{"formula": "CdAg₂SiS₄", "sg": "I-42m, no. 121", "xc": "r2SCAN", "remark": "signs depend on the cell's orientation", "second-harmonic coefficient (d14) [pm/V]": -6.96}
{"formula": "InAsSe₃", "sg": "Cmc2₁, no. 36", "xc": "r2SCAN", "remark": "signs depend on the cell's orientation", "second-harmonic coefficient (d31) [pm/V]": 98.4, "second-harmonic coefficient (d33) [pm/V]": -71.8, "second-harmonic coefficient (d32) [pm/V]": -17.6}
{"formula": "TiSiO₄", "sg": "F-43m, no. 216", "xc": "r2SCAN", "remark": "signs depend on the cell's orientation", "second-harmonic coefficient (d14) [pm/V]": 4.72}
{"formula": "ordered Hg₀.₅Zn₀.₅S", "sg": "Pmn2₁, no. 31", "xc": "r2SCAN", "remark": "signs depend on the cell's orientation", "second-harmonic coefficient (d32) [pm/V]": -45.6, "second-harmonic coefficient (d31) [pm/V]": 36.1, "second-harmonic coefficient (d33) [pm/V]": -8.31}
{"formula": "CsAsF₄", "sg": "P2₁, no. 4", "xc": "r2SCAN", "remark": "signs depend on the cell's orientation", "second-harmonic coefficient (d23) [pm/V]": -0.35, "second-harmonic coefficient (d22) [pm/V]": -0.34, "second-harmonic coefficient (d16) [pm/V]": 0.05, "second-harmonic coefficient (d14) [pm/V]": 0.00}
{"formula": "In₂Ag₂SiS₆", "sg": "Cc, no. 9", "xc": "r2SCAN", "remark": "signs depend on the cell's orientation", "second-harmonic coefficient (d11) [pm/V]": 7.17, "second-harmonic coefficient (d32) [pm/V]": 7.00, "second-harmonic coefficient (d31) [pm/V]": 4.72, "second-harmonic coefficient (d13) [pm/V]": -4.46, "second-harmonic coefficient (d33) [pm/V]": -4.35, "second-harmonic coefficient (d12) [pm/V]": 0.83}
{"formula": "Li8N2Se", "sg": "I41md", "xc": "r2SCAN", "remark": "signs depend on the cell's orientation", "second-harmonic coefficient (d33) [pm/V]": 4.41, "second-harmonic coefficient (d31) [pm/V]": -1.00}
{"formula": "GaZn₃AgS₅", "sg": "P1, no. 1", "xc": "r2SCAN", "remark": "signs depend on the cell's orientation", "second-harmonic coefficient (d11) [pm/V]": -14.5, "second-harmonic coefficient (d13) [pm/V]": 5.30, "second-harmonic coefficient (d12) [pm/V]": 5.06, "second-harmonic coefficient (d22) [pm/V]": -1.69, "second-harmonic coefficient (d32) [pm/V]": 1.52, "second-harmonic coefficient (d23) [pm/V]": -0.82}